At the PBEsol level, silicon atoms randomly occupying molybdenum lattice sites in Mo in Im-3m (c = 12.0/100 per lattice site) shows a shortest distance from Si to the nearest Si of 2.67 Å, a shortest distance from Si to the nearest Mo of 2.59 Å and a shortest distance from Mo to the nearest Mo of 2.58 Å.
According to PBEsol, silicon atoms randomly occupying platinum lattice sites in platinum silicide (Pt2Si) in I4/mmm (defect-to-lattice-site ratio 6.1:100, corresponding to 9% of the platinum positions) (remark: even the perfect host changes shape in PBEsol, so it may not keep this structure; many defects may have changed form on relaxing; a cell changed shape, which a film might not allow) has a shortest distance from Si to the nearest Si of 2.33 Å, a shortest distance from Si to the nearest Pt of 2.35 Å and a shortest distance from Pt to the nearest Pt of 2.73 Å.
According to PBEsol, site-exchange disorder in nickel silicide (Ni2Si) in Pnma (long-range order parameter S = 0.74, with 1 fully ordered and 0 fully disordered) (remark: a cell changed shape, which a film might not allow) has a shortest distance from Si to the nearest Si of 2.42 Å, a shortest distance from Si to the nearest Ni of 2.22 Å and a shortest distance from Ni to the nearest Ni of 2.35 Å.
According to PBEsol, a-Mo3Si (melt-and-quench method) (remark: not fully relaxed; a learned potential made the glass) has a shortest distance from Si to the nearest Si of 2.35 Å, a shortest distance from Si to the nearest Mo of 2.36 Å and a shortest distance from Mo to the nearest Mo of 2.38 Å.